Crystal; Space group; Functional; Divalent-to-trivalent valence transition energy [eV per ion]; Volumetric shrinkage −ΔV/V on valence change from 2+ to 3+ [%]
EuAuGe; Imm2, no. 44; r²SCAN+U; 0.82; 5.6
EuAl2C2; P-3m1; r²SCAN+U; 0.30; 4.9
ordered SmMg2.5Cd0.5Ni; C2/m, no. 12; r²SCAN+U; -0.64; 4.6
Eu2TiN3H; Immm, no. 71; r²SCAN+U; -1.12; 9.2
Eu2Pd5AuH; Pmmm, no. 47; r²SCAN+U; 0.06; 2.7
half-Heusler YbNiSb; -; r²SCAN+U; -0.51; 6.1
Eu2PH; R-3m, no. 166; r²SCAN+U; 0.81; 15.8
EuCoC2; Amm2, no. 38; r²SCAN+U; 0.01; 8.7
EuIrGa2; Cmcm, no. 63; r²SCAN+U; 0.40; 8.9
EuCrO2; P4/mmm, no. 123; r²SCAN+U; 0.63; 6.3
EuSe2; Fddd, no. 70; r²SCAN+U; 0.58; 6.2
EuPdIn2; Cmcm, no. 63; r²SCAN+U; 0.85; 6.1
EuIrPt; Imma, no. 74; r²SCAN+U; 0.32; 2.6